compound	case	theory	remark	result
amorphous In-Ga-Zn oxide (In:Ga:Zn = 3:1:1)	Zn atom (bonded to 4 O; 2.60 Å from the defect) at interstitial H (charge +1; as a hydroxyl; nearest metals In at 2.5 Å, Zn at 2.6 Å, In at 2.8 Å, In at 2.8 Å and Zn at 2.8 Å)	DFT-r2SCAN	not checked against measurements; a learned potential made the glass; includes a lasting rearrangement of the glass; without the cell's charged background, about 0.2 eV higher per unit of positive charge; with the core hole its sign may differ	initial-state Zn 1s binding-energy shift (relative to its element's mean in the defect-free film) 0.04 eV; initial-state Zn 1s binding-energy shift (relative to the same atom without the defect) 0.20 eV
Sr-doped, O-deficient tetragonal Hf$_{0.5}$Zr$_{0.5}$O$_{2}$ (P42/nmc) with Sr on 6.25% of cation sites and compensating vacancies on 3.12% of O sites	clamped to the polar phase's (111) plane at -2% biaxial strain, in its own lowest orientation, one quasi-random Hf15Zr15Sr2O62 cell	r2SCAN+rVV10	the tetragonal cell is distorted, and is tetragonal only on average	mean Bader charge of Sr 1.60 e; mean Bader charge of Hf 2.72 e; mean Bader charge of Zr 2.69 e; mean Bader charge of O -1.36 e
gas-phase reaction [Ga(OMe)]2 → 2 Ga(OMe)	-	ωB97M-V//PBE0-D3(BJ)	not checked against measurements	dissociation enthalpy at 298 K 122.4 kJ/mol; Gibbs energy of reaction at 298 K and 1 bar 71 kJ/mol; Gibbs energy of reaction at 500 K and 1 bar 36 kJ/mol; Gibbs energy of reaction at 700 K and 1 bar 3 kJ/mol
aqueous reaction of the HF$_{2}$⁻ ion with Sn(OH)$_{3}$-NHSn(OH)$_{3}$ (a model cluster for the oxidised surface of tin nitride) that breaks the Sn–N bond	3 further explicit waters, etchant at 1 mol/L, a path on which the metal first binds the new group	LC-ωPBE-D3(BJ)/SMD//B3LYP-D4	this method missed its lab check; the change with temperature is unreliable; the metal has fewer neighbors than in many solids, so may react far more easily than its film; the metal may hold too few waters; ωB97M-V's barriers on metals are below measured ones; forms with a further bridge, which can be much lower, were left out	log10 of the Eyring rate per bond in s⁻¹ (80 °C, 1 mol/L of etchant) 3.9